TASK gives interstitial H near the interface of amorphous HfO2 on amorphous InGaZn4O7 (1.6 Å into the amorphous InGaZn4O7 from interface 2, bonded to 1 O at charge +1, bonded to 1 Hf + 2 Zn at charge -1) (remark: one site in one model; one charge is only metastable; its depth differs with its charge; the same calculation in HSE06 missed its lab check) a transition level above valence band of amorphous InGaZn4O7 (+1/-1) of 2.96 eV.
HISS predicts that O-deficient site (V_O) with 2 H added, close to the a-Al2O3/a-InGaZn4O7 interface (at a depth of 2.2 Å in amorphous InGaZn4O7 from interface 1) (remark: one site in one model; one charge is only metastable; the same calculation in HSE06 missed its lab check) has a transition level above valence band of amorphous InGaZn4O7 (+2/+1) of 4.72 eV.